Computed values

compound & symmetry & theory & result \\
\hline
YHf₃N₄(021) slab & Cmmm, no. 65 & GGA-PBEsol & surface energy 1.56 J/m2 \\
AgZnGaTe₃ & C222₁, no. 20 & r²SCAN+rVV10 & density 5.87 g/cm³; energy above competing phases 8 meV/atom; cohesive energy 2.92 eV/atom \\